Computed values

Calculations on adsorbed H2O + adsorbed Cl → adsorbed HCl + adsorbed OH on Al-terminated Al3Ti(110) with RPBE//rev-vdW-DF2 (remark: a lower minimum lies just before the saddle) yield an activation energy relative to the separately adsorbed reactants of 0.63 eV.

With RPBE//rev-vdW-DF2, we obtain for the reaction Mo(EtCp)2* + H* → Mo(EtCp)* + EtCpH* on Mo(110) (EtCpH: 1-ethylcyclopentadiene) (remark: the saddle is only one stage's, and another may be higher; DFT didn't follow the whole path) an activation energy relative to the separately adsorbed reactants of 1.43 eV.